Simulation summary

Compound & Symmetry & System & Theory & Remark & Highest-frequency Γ mode without LO–TO splitting [cm⁻¹] \\
\hline
Au$_{5}$Ag & P-62m & - & PET-OMAD-S (machine-learned potential) & without LO-TO splitting & 149 \\
TaSi$_{2}$ & Cmcm & lattice parameters set to HfSi$_{2}$ values & CHGNet 0.3.0 (machine-learned potential) & without LO-TO splitting & 379 \\
Zr$_{5}$CN$_{4}$ & P-6m2 & - & GGA-PBEsol & without LO-TO splitting & 593 \\
CaMg5As4 & P-3m1 & - & r²SCAN & without LO-TO splitting & 290 \\
Sc$_{2}$InAlN$_{4}$ & Pm & - & r²SCAN & without LO-TO splitting & 677 \\
RbLiTe & P-6m2 & - & GGA-PBEsol & without LO-TO splitting & 339 \\
PdGa2F6 & Fm-3m & - & GGA-PBEsol & without LO-TO splitting & 593 \\
RbSrTlCl6 & P312 & - & MACE-MPA-0 (machine-learned potential) & without LO-TO splitting & 232 \\
In$_{3}$Al$_{2}$N$_{2}$As$_{3}$ & R3m & - & MACE-MPA-0 (machine-learned potential) & without LO-TO splitting & 663 \\
Pd$_{2}$AgZn & Fm-3m & under an applied pressure of 4 GPa & PET-OMAD-S (machine-learned potential) & without LO-TO splitting & 215 \\
Th3P4-type Ti$_{3}$N$_{4}$ & I-43d & - & r²SCAN & without LO-TO splitting & 744 \\
RhPtCuAl & Pmmm & - & r²SCAN & without LO-TO splitting & 288 \\